crystal; space group; system; functional; remark; energy of formation [eV]
Hf4Nb2C3N3; P2/m; neutral Hf vacancy (site 2 of 2), 24-atom cell, from the pure elements; r2SCAN+D3(BJ); doubtful: it includes the strain energy of another functional's geometry; 5.03